Calculated properties

At the PBE0-D3(BJ)//ωB97X-D3(BJ) level, the gas-phase dissociative ionization e⁻ + BCl(NH2)2 → BCl(NH2) + NH2⁺ + 2 e⁻ (remark: not checked against measurements) shows a minimum energy thermochemically required for the reaction at 0 K of 16.46 eV.

At the r2SCAN+rVV10 level, Zr(NEtMe)4 adsorbed on bare Si(100), with buckled dimers (p(2×2)) (molecular adsorption, coverage 0.42 nm⁻²) (remark: this method missed its lab check; partly dissociated, with a bond stretched by over 18%) shows a binding energy to the surface (negative if bound) of -4.31 eV.

At the HSE06 on r2SCAN geometries level, an O atom (bonded to 1 In and 2 Ga; 3.78 Å from the defect) at an O vacancy holding two H (charge +2; as one H on metal and a hydroxyl; the missing O was bonded to 2 In, 1 Ga and 1 Zn; nearest metals Zn at 2.0 Å, Ga at 2.1 Å, In at 2.5 Å, In at 2.9 Å and Ga at 3.2 Å) in amorphous InGaZnO_x (In/Ga/Zn molar ratio 1/2/1) (remark: such values missed their lab check; a learned potential made the glass) shows an oxygen-17 quadrupolar coupling C_Q of 5.77 MHz.

According to r2SCAN+rVV10, one triplet O2 molecule in SiO2 (amorphous, Si:OH = 6:1, model formula Si36O75H6) (at rest in the lowest-energy site of one cell, centered 2.93 Å from the nearest atom of the pristine glass, shortest contact O–H 2.77 Å) (remark: the glass is a bond-switching model; the search can miss sites where the gas takes an electron or reacts) has a highest harmonic vibrational wavenumber of the guest in the rigid glass of 1630 cm^-1, a 2nd highest harmonic frequency from the guest-only partial Hessian of 120 cm^-1, a 3rd highest harmonic frequency of the guest (host atoms fixed) of 110 cm^-1, a harmonic vibrational frequency of the guest's 4th highest mode with the glass atoms frozen of 90 cm^-1, a harmonic vibrational frequency of the guest's 5th highest mode with the glass atoms frozen of 80 cm^-1 and a harmonic vibrational frequency of the guest's 6th highest mode with the glass atoms frozen of 70 cm^-1.

According to rev-vdW-DF2//r2SCAN+rVV10, BuPO3H2 adsorbed on dried amorphous SiO2, with strained, exposed Si and 1.4 free OH per nm² (molecular adsorption, coverage 0.69 nm⁻²) (remark: the same calculation in r2SCAN+rVV10 missed its lab check; one small patch, and a learned potential made the glass; the surface is metastable, as it has a lower form; at best metastable, as a reacted form is lower in r2SCAN+rVV10) has a binding energy to the surface (negative if bound) of -2.26 eV.

According to rev-vdW-DF2, atomic W adsorbed on W(110) (remark: this method missed its lab check) has a ΔE_form vs. W(s) of 1.30 eV.

According to rev-vdW-DF2, an adlayer of dmbd on Ru/Si-terminated CsCl-type RuSi(110) (0.97 nm² cell, dmbd: 2,3-dimethylbutadiene) (remark: not checked against measurements; a forced packing, past saturation) has an average adsorption energy per adsorbate at a coverage of 4.1 nm⁻² (negative if bound) of -0.21 eV.

At the vdW-DF2 level, O3 adsorbed at the bare TiN(111) surface terminated by Ti atoms (coverage 1.08 per nm², reacted: split into 3 × O (on Ti), 2 O-O bonds opened) shows a shortest O_ads–Ti_surf bond distance of 1.96 Å.

At the HSE06-D3(BJ)//r2SCAN+rVV10 level, the reaction Cl* + H* → HCl(g) (recombinative desorption) at neighbouring atoms of two dimers in one row (Ge-Cl and Ge-H) on otherwise clean Ge(001)-2×1 under +1.5% in-plane strain (periodic surface cell, 2.64 nm²) (remark: r2SCAN+rVV10 missed its lab check on barriers) shows an activation barrier of 1.42 eV, a reverse barrier from the adsorbed products of 0.07 eV and an energetic span δE, max(Ej − Ei) with state j after state i, desorption included of 1.73 eV.

According to HSE06 on r2SCAN geometries, an H atom (of a hydroxyl; nearest O at 0.967 and 2.27 Å; its O has Zn at 1.96 Å (which has 5 O), In at 2.12 Å (4 O)) at interstitial H (charge -1; as a hydroxyl; nearest metals Zn at 2.4 Å, Ga at 2.5 Å, In at 2.5 Å, In at 2.8 Å and Ga at 3.2 Å) in a-InGaZnO4 at a low density of 5.53 g/cm³ (remark: such values missed their lab check, which had only other elements; a learned potential made the glass; metals trap two of the electrons, and in HSE06 such forms are almost never as stable as charge +1; includes a lasting rearrangement of the glass) has a C_Q (e²qQ/h) of ²H of 0.297 MHz and a η (EFG) of 0.04.

According to r2SCAN+rVV10//rev-vdW-DF2, cyclo[CH(SiH)CHCHCHCH] adsorbed on Ni/Si-terminated NiSi(010) (axes b < a < c) (remark: the same calculation in rev-vdW-DF2 missed its lab check) has a formation energy referenced to gas-phase SiH4, CH4 and H2 of 3.94 eV.

At the HSE level, a Si atom (bonded to 4 O at 1.60 to 1.63 Å; 5.1 Å into the amorphous SiO2 from the interface) in a stack of a-SiO2/β-Ga2O3(010) (remark: one small model of the interface) shows a net charge on Si from ground-state IAO population analysis of 1.86 e.

According to scalar-relativistic r2SCAN, an isolated pair of neutral Ca and Ag atoms (lowest electronic state found, relative to the separate atoms) (remark: not checked against measurements) has an interatomic potential energy U(r) at r = 2 Å of 0.895 eV, an interatomic potential energy U(r) at r = 2.2 Å of -0.496 eV and an interatomic potential energy U(r) at r = 2.4 Å of -1.172 eV.

At the HSE level, a Cu_Hf center in HfZrO4 (Pc, monoclinic) (polar orthorhombic phase, Hf and Zr in alternate (001) planes, charge -1, spin 1, about C1 symmetry, nucleus: Zr with 7 O at 2.04 to 2.28 Å, 3.5 Å from the atom with the most spin) shows a net unpaired spin inside the atomic Voronoi polyhedron of 0.004 electrons, a s-projected spin magnetization within the atom's PAW sphere of 0.001 electrons, a p-orbital spin population in the atom's PAW sphere of 0.001 electrons and an atomic d spin population ρd (PAW sphere) of 0.001 electrons.

At the ωB97M-V//ωB97X-D3(BJ) level, the gas-phase dissociation SOCl2 → SOCl + Cl (remark: not checked against measurements) shows a bond dissociation energy at 0 K of 2.17 eV.

According to PBEsol on r2SCAN+rVV10 geometries, a slab model of the orthorhombic Pca21 ZrO2 (001) surface (free-standing, 6 cation layers) (c-axis polarization, 27 Å² cell, 3 H2O added to each surface, 1 H⁺ relocated from the positively poled to the negatively poled surface) (remark: not checked against measurements; rough, as the bare film leaves this phase) has a total adsorption energy E_ads of H2O per cell, referenced to the clean film (negative = exothermic) of -7.340 eV.

At the optB86b-vdW level, untwisted double-layer MoS2 with staggered AbA BcB stacking order (with -2% biaxial strain applied, stacking notation starts at the bottom, capitals mark anions) (remark: not checked against measurements) shows a valence band maximum with respect to the top-surface vacuum level of -5.869 eV and a vacuum-aligned CBM (top-side vacuum reference) of -4.442 eV.

According to r2SCAN+rVV10, the reaction SiMe3(NMe2) → SiMe3* + NMe2* (with further changes of bonds; SiMe3(NMe2) = (dimethylamino)trimethylsilane) on Cu native-oxide surrogate, Cu2O(100) with 5.6 bridging OH per square nanometer (simulation cell cross-section 1.43 nm²) has a dTS(Si–O) of the bond formed in the reaction of 1.98 Å, a dTS(N–Cu) of the bond formed in the reaction of 1.93 Å, a dTS(Si–N) of the bond cleaved in the reaction of 1.99 Å and a TS imaginary frequency (lower bound) of 67 cm^-1.

At the r2SCAN with semicore states level, a Ga atom (bonded to 4 O at 1.79 to 1.88 Å) (the higher in coupling of 2 such) in amorphous InGaZnO_x (In/Ga/Zn molar ratio 2/3/1) (non-defective cell, melt-quench realization 2) (remark: such values missed their lab check; a learned potential made the glass) shows a NQCC C_Q for Ga-71 of -24.2 MHz.

According to B2GP-PLYP-D3(BJ)//ωB97X-D3(BJ), the gas-phase dissociative electron attachment e⁻ + GaMe(OAc) → GaMe + OAc⁻ (remark: not checked against measurements) has a minimum energy thermochemically required for the reaction at 0 K of -0.04 eV.

At the HSE06-D3//r2SCAN+rVV10 level, imidazole adsorbed on hydroxylated monoclinic HfO2(-111), with 2.3 terminal OH and 2.3 bridging OH per nm² (molecular adsorption, coverage 0.76 nm⁻²) (remark: not checked against measurements) shows a binding energy to the surface (negative if bound) of -1.64 eV.

According to PBEsol ΔSCF on r2SCAN+rVV10 geometries, a surface Mo atom (bonded to 10 Mo, and to N of the adsorbate; 0.2 Å above the adsorbate-free surface's top heavy atom; one of 2 alike) beside intact adsorbed Ti(NMe2)4 on adsorbate-free Mo (110) facet (surface coverage 0.89 nm⁻²) (remark: its lab check passed, but had no case like this) has a Mo 3d5/2 core-electron binding energy (CEBE) from EF on a scale anchored to one measured line of 227.83 eV and a binding energy offset of the molybdenum 3d5/2 photoemission peak from the substrate's own peak of -0.06 eV.

According to r²SCAN, a free-standing 1.51 nm thick (0001) film of Os (P63/mmc) (7 atomic layers, 300 K, current along [11-20]) (remark: not checked against measurements) has a G_ball/W of 26.7 G₀/nm, a Sharvin conductance per unit cross section GSh/A of 1.37 ×10¹⁵ S/m², a bulk-normalized ballistic conductance per area of 1.16 and a ratio of electrical conductivity to that of the bulk for a common constant relaxation time of 1.02.

At the HSE level, a F_i center in zinc-blende GeSi (F-43m, cubic) (ordered structure, -1 charge state) shows a dNN(F–Si) of 1.87 Å, a spring constant for stretching between fluorine and the closest silicon atom of 1.6 eV/Å², an interatomic distance r between F and its 2nd–4th closest Si atoms of 2.51 Å, a radial force constant kr between F and each of the 2nd to 4th closest neighbouring Si atoms of -0.3 eV/Å², a shortest F–Ge distance around F (×3) of 2.73 Å and a k_stretch(F–Ge) for the 3 nearest Ge atoms of 2.0 eV/Å².

According to RPBE//rev-vdW-DF2, Al(CH3O)(CH3)2 adsorbed on Al-terminated Al3Ta(110) (remark: the same calculation in rev-vdW-DF2 missed its lab check on binding energies) has a harmonic Gibbs free energy of adsorption at 10 Pa and 200 °C of 0.48 eV, a harmonic Gibbs free energy of adsorption at 10 Pa and 300 °C of 0.78 eV and a harmonic Gibbs free energy of adsorption at 10 Pa and 400 °C of 1.07 eV.

At the r2SCAN-D4//ωB97X-D3(BJ) level, the gas-phase dissociative electron attachment e⁻ + CHCl3 → CHCl2 + Cl⁻ (remark: not checked against measurements) shows a minimum energy thermochemically required for the reaction at 0 K of -0.60 eV.

According to r²SCAN, an O atom (bonded to 3 Ga; 1.87 Å from the defect) at an O vacancy holding one H (charge -1; as H on metal; the missing O was bonded to 3 Ga; nearest metals Ga at 1.6 Å, In at 1.8 Å, Ga at 2.1 Å, Ga at 3.1 Å and Ga at 3.4 Å) in amorphous In-Ga oxide (In:Ga = 1:5) (remark: such values missed their lab check; a learned potential made the glass; metals trap two of the electrons, and in HSE06 such forms are almost never as stable as charge +1) has an oxygen-17 quadrupolar coupling C_Q of 5.60 MHz and a η (EFG) of 0.79.

According to PBEsol on r2SCAN+rVV10 geometries, carbon substituting for nitrogen at the 180-degree domain wall on (21-30) in wurtzite AlN (kinked IDB*, kink spacing 2½ cells, migrating by kink motion, charge state -1, one defect per 82 Å² of wall) (remark: not checked against measurements) has a domain-wall motion barrier without the defect, for the same wall area of 0.940 eV.

According to r2SCAN on HSE06 geometries, a Ge_N center in β-Si3N4 (P6_3/m, hexagonal) (charge 0, spin 1/2, on the N site with 3 Si at a mean 1.73 Å, about C3h symmetry, nucleus: N with 3 Si at 1.71 to 1.74 Å, 3.04 Å from the atom with the most spin, mean of 6 alike) (remark: this charge is never the stable one; in a test radical the isotropic part was over 25% off the all-electron value) has an isotropic hyperfine parameter A_iso of ¹⁴N of 5.72 MHz and a ¹⁴N dipolar HFCC A_dip (A∥ = A_iso + 2A_dip) of 0.86 MHz.

According to HSE06+D3(BJ)//r2SCAN+rVV10, Sb_2 cluster on monolayer WS2 (most stable structure located, not reacted with the substrate) (remark: the same calculation in r2SCAN+rVV10 missed its lab check) has an average adatom–adatom binding energy per atom of the cluster, isolated-adatom reference (positive = attractive) of 1.30 eV, a dissociation energy for loss of one atom as an isolated adatom of 2.60 eV and a binding energy per atom relative to free atoms (positive = bound) of 1.75 eV.

According to HSE, an Al_N center in wurtzite AlN (P6_3mc, hexagonal) (charge -1, spin 1/2, about Cs symmetry, nucleus: N with 4 Al at 1.85 to 1.93 Å, 3.33 Å from the atom with the most spin, mean of 2 alike) (remark: the sign means little, as η is near 1) has a CQ(¹⁴N) of -0.51 MHz and a quadrupole asymmetry parameter of 0.94.

According to r2SCAN-D4//ωB97X-D3(BJ), the gas-phase dissociation SiH3(OMe) → SiH3 + OCH3 (remark: not checked against measurements) has a bond dissociation energy at 0 K of 4.34 eV.